Computed values

1. CaMn3Sn4O12 (Im-3, cubic): r²SCAN+U magnetic moment 0.0 μ_B/atom
2. RbYZnSe3 (Cmcm, orthorhombic): r²SCAN+rVV10 ⟨V_Bader⟩(Rb) 28.0 Å³, ⟨V_Bader⟩(Y) 14.9 Å³, ⟨V_Bader⟩(Zn) 14.2 Å³, ⟨V_Bader⟩(Se) 37.0 Å³
3. CaLaPdGa (Amm2, orthorhombic): r2SCAN formation energy per atom -0.7 eV per atom
4. Pd6Pt2Cu (C2/m, monoclinic): r2SCAN N_4d(E_F) of Pd in states/(eV·Pd atom) 1.19, N_5d(E_F) of Pt in states/(eV·Pt atom) 1.28, N_3d(E_F) of Cu in states/(eV·Cu atom) 0.52
5. Sc2AlGe (P21/m): r2SCAN real dielectric function ε_1(633 nm) 6.3, imaginary part of the dielectric function at 633 nm 14
6. NiCu2Al3 (Cmmm, orthorhombic): r2SCAN real dielectric function ε_1(633 nm) -3.2, imaginary part of the dielectric function at 633 nm 31
7. Sr3CaY3Se8 (R-3m, rhombohedral): r²SCAN+rVV10 EFG tensor eigenvalue V_zz for Sr 1.91 ×10²¹ V/m², strontium electric field gradient (EFG) asymmetry parameter 0.69, absolute value of the nuclear quadrupole coupling constant of strontium 14.1 MHz, highest zero-field quadrupole resonance frequency of the Sr nuclei 2.25 MHz, EFG tensor eigenvalue V_zz for Ca 0.31 ×10²¹ V/m², calcium electric field gradient (EFG) asymmetry parameter 0.00
8. TlSr2MnCl8 (P2/m, monoclinic): HSE06 largest unsigned sphere-projected magnetic moment among manganese sites 3.74 μB
9. Y2Rh3GaSi4 (P-4m2, tetragonal): r2SCAN ⟨V_Bader⟩(Y) 14.8 Å³, ⟨V_Bader⟩(Rh) 21.2 Å³, ⟨V_Bader⟩(Ga) 15.2 Å³, ⟨V_Bader⟩(Si) 14.6 Å³
10. C5H7BClNO2 (Pc, monoclinic): r2SCAN r2SCAN gap without SOC 3.61 eV
11. Mg2Ga6Al (Amm2, orthorhombic): r2SCAN color coordinate L* 96, colour parameter a* 0.00, b* (CIELAB color) 0.00, C*_ab 0.00
12. MgNi5As3 (Cmcm): r2SCAN spectral width of the hyperbolic regime 0.00 eV, average interband ε₂ between 800 and 2500 nm 39
13. LaTi2Ni2 (I4/mmm, tetragonal): r2SCAN ⟨V_Bader⟩(La) 22.7 Å³, ⟨V_Bader⟩(Ti) 12.4 Å³, ⟨V_Bader⟩(Ni) 21.8 Å³
14. YAg2Sn (Pmmn, orthorhombic): r2SCAN average net Bader charge per Y atom 1.67 e, average net Bader charge per Ag atom -0.53 e, average net Bader charge per Sn atom -0.62 e
15. ScPtGe (P63mc): r2SCAN imaginary part of the dielectric constant due to interband transitions at 0.5 eV 6.0, imaginary part of the dielectric constant due to interband transitions at 0.75 eV 22, imaginary part of the dielectric constant due to interband transitions at 1 eV 18, imaginary part of the dielectric constant due to interband transitions at 1.25 eV 11, imaginary part of the dielectric constant due to interband transitions at 1.5 eV 8.2, imaginary part of the dielectric constant due to interband transitions at 2 eV 14
16. ZrNbB2 (Amm2): r2SCAN average interband ε₂ between 800 and 2500 nm 17
17. YMnSi (Pnma, orthorhombic): r²SCAN + SOC magnetocrystalline anisotropy constant 0.057 MJ/m³, magnetic anisotropy ΔE 0.020 meV per magnetic atom
18. Zr3TaTe8 (R-3m, rhombohedral): r²SCAN+rVV10 formation energy per atom -0.9 eV per atom
19. wurtzite ZnPo: r²SCAN+rVV10 Fermi-level density of states g(E_F) in the presence of SOC 0.003 per eV per atom
20. La5C2I9 (P-1, triclinic): r²SCAN + SOC spin-splitting energy ΔE (VB) 0.00 meV, k-linear spin-splitting coefficient of the valence band 0.00 eV Å, SOC-induced conduction-band spin splitting 0.00 meV, CB spin-splitting coefficient α 0.00 eV Å
21. Mg2AuAl3 (P6_3/mmc, hexagonal): r2SCAN elastic modulus c11 139 GPa, elastic modulus c12 59.2 GPa, elastic modulus c13 51.8 GPa, elastic modulus c33 184 GPa, elastic modulus c44 43.6 GPa
22. Fr2RbYbCl6 (Fm-3m, cubic): r²SCAN+rVV10 effective density of states in the valence band at 300 K 2.9e+20 cm⁻³, splitting between the top valence band and the next same-spin band 0.00 eV, ΔE to VB top of opposite spin 0.16 eV
23. Y3Ru3Ge2Si (P-62m, hexagonal): r2SCAN formation energy per atom -0.8 eV per atom
24. Cm2BrCl5 (Pm, monoclinic): r²SCAN+rVV10 m*_DOS (electrons) 30 mₑ, effective conduction band density of states (300 K) 4.2e+21 cm⁻³, energy offset of the next same-spin conduction band 0.00 eV, hole effective mass m_h* 4.5 mₑ, valence band DOS mass 7.7 mₑ, effective density of states in the valence band at 300 K 5.4e+20 cm⁻³
25. La2Pt3Ga4Al (P-4m2): r2SCAN spectral width of the hyperbolic regime 0.00 eV, average interband ε₂ between 800 and 2500 nm 32
26. C38H28N2O8 (P-1, triclinic): HSE06 calculated band gap E_g 3.5 eV
27. Ag3O2(CO3)2 (P2_1/c, monoclinic): r2SCAN mean atomic volume 13 Å^3/atom
28. CuGa3P2Se2 (P-4m2, tetragonal): r²SCAN shifted to the HSE06 gap calculated onset–gap separation (E_onset − E_gap) 0.09 eV, photon energy at which the direct absorption coefficient reaches 10 μm⁻¹ 2.75 eV, direct absorption coefficient at 589 nm 3.3 per μm, limiting efficiency of a 0.5-micrometre-thick solar cell based on the direct absorption spectrum 26.9 %
29. CsFeScTe3 (P2_1/m, monoclinic): r²SCAN+rVV10 ⟨μ_spin(Fe)⟩ including induced moments 4 μB
30. Ba5YO6 (C2/m): r2SCAN ⟨V_Bader⟩(Ba) 24.9 Å³, ⟨V_Bader⟩(Y) 13.3 Å³, ⟨V_Bader⟩(O) 16.2 Å³
31. K2Ac2US6 (C2/m, monoclinic): r²SCAN+rVV10 magnetic moment 0.2 μ_B/atom
32. Rh2Zn2Al7 (C2/m, monoclinic): r2SCAN unscreened free-electron (Drude) plasma energy 4.22 eV, minimum Drude plasma frequency over polarization directions 3.63 eV, lowest plasmon energy 17.56 eV, opaque-surface solar absorptance α_sol 37 %, visible light transmittance of a 10 nm film 14 %, spectral width of the hyperbolic regime 0.00 eV